{"compound": "(1 1 1) L12 Fe3Ga surface", "space_group": "Pm-3m", "system": "4.2-Å-thick slab", "method": "PBE", "net moment [μB per atom]": 1.90}
{"compound": "CoTi", "system": "(110) slab, ~8 Å thick", "method": "revPBE", "net moment [μB per atom]": 0.12}
{"compound": "(1 1 0) Mn3Zn2Al surface", "space_group": "P4/mmm", "system": "7.8-Å-thick slab", "method": "AM05", "net moment [μB per atom]": 1.52}
{"compound": "(10-10) hexagonal Laves phase Be2Fe surface", "system": "3.6-Å-thick slab", "method": "PBEsol", "net moment [μB per atom]": 0.74}